DFT results

| Crystal | Symmetry | Case | Functional | Computed direct band gap [eV] |
|---|---|---|---|---|
| CdBe₂S₂Se | Imm2, No. 44 | -1.6% axial strain in the [100] direction | HSE06 | 2.457 |